Compound  Symmetry  Case  Theory  Remark  Result
L12 Ni3Fe  Pm-3m  -  HSE12s  -  wavenumber of the lowest-lying optical phonon at the Brillouin zone centre (negative if imaginary) 211.1 cm⁻¹
Ga3BNSb3  Cm  -  r²SCAN  -  wavenumber of the lowest-lying optical phonon at the Brillouin zone centre (negative if imaginary) -55.65 cm⁻¹
Ca2GaNiPt  Imm2, orthorhombic  P = 6 GPa  PBEsol  -  wavenumber of the lowest-lying optical phonon at the Brillouin zone centre (negative if imaginary) 103.9 cm⁻¹
AlAsO8SbY  I-4m2, tetragonal  -  MACE-MPA-0 (machine-learned potential)  -  wavenumber of the lowest-lying optical phonon at the Brillouin zone centre (negative if imaginary) -208.1 cm⁻¹
AuS2Y  R-3m, rhombohedral  -  PBEsol  -  wavenumber of the lowest-lying optical phonon at the Brillouin zone centre (negative if imaginary) 62.66 cm⁻¹
Ga5P4As  R3m  -  r²SCAN  -  wavenumber of the lowest-lying optical phonon at the Brillouin zone centre (negative if imaginary) 54.51 cm⁻¹; average κL at 300 K 45.79 W/(m K); κL (⊥ c, 300 K) 51.40 W/(m K); directionally averaged lattice thermal conductivity at 300 K without isotope scattering 47.92 W/(m K)
CdFeRhSc  F-43m, cubic  -  HISS  doubtful: the run may have ended in a false, metastable or unconverged electronic or spin state  wavenumber of the lowest-lying optical phonon at the Brillouin zone centre (negative if imaginary) -93.65 cm⁻¹
AuH5K2  I4mm, tetragonal  -  PBEsol+D3  -  wavenumber of the lowest-lying optical phonon at the Brillouin zone centre (negative if imaginary) 90.63 cm⁻¹